Simulation summary

[r2SCAN+rVV10 with HSE06 band edges] NbAs(103) [I41md]/Sr2Si(001) [Pnma] (remark: this method failed a lab check: a barrier's change between two metals on one substrate): electron barrier = 0.389 eV, hole barrier = 0.403 eV
[r2SCAN+rVV10] Pt(100) [Fm-3m]/LaCuO2(01-12) [R-3m] interface: shortest distance across = 2.12 Å, interface dipole = 2.24 eV